Calculated properties

| compound | case | theory | remark | initial-state O 1s binding-energy shift (relative to its element's mean in the defect-free film) [eV] | initial-state O 1s binding-energy shift (relative to the same atom without the defect) [eV] |
|---|---|---|---|---|---|
| underdense amorphous InGaZnO4 of density 4.75 g/cm³ | O atom (bonded to 2 In, 1 Ga and 1 Zn; 2.85 Å from the defect) at an O vacancy (charge 0; the missing O was bonded to 2 In, 1 Ga and 1 Zn; nearest metals Zn at 1.8 Å, Ga at 1.9 Å, In at 2.6 Å, In at 2.6 Å and Ga at 3.3 Å) | r²SCAN | not checked against measurements; a learned potential made the glass; with the core hole its sign may differ | -0.02 | 0.02 |